| Crystal | Space group | Functional | Real part of the dielectric constant at a wavelength of 633 nm | Imaginary part of the relative permittivity at 633 nm |
|---|---|---|---|---|
| Zr5Sn2Ge2 | Cmce | r2SCAN meta-GGA | 4.8 | 16 |
| Ta3V3B4 | Amm2 | r2SCAN meta-GGA | 3.4 | 23 |
| Ti2VGaC | P4/mmm | r2SCAN meta-GGA | 8.8 | 18 |
| YPd4CuIn2 | R-3m | r2SCAN meta-GGA | -6.7 | 12 |
| ScMg2Zr2 | I4/mmm | r2SCAN meta-GGA | -4.5 | 25 |
| InSn2Bi | I-42d | r²SCAN+rVV10 | 12 | 15 |
| CuNb4Se8 | C2/m | r²SCAN+rVV10 | 15 | 4.9 |
| SrZnSi | P-6m2 | r2SCAN meta-GGA | 3.4 | 19 |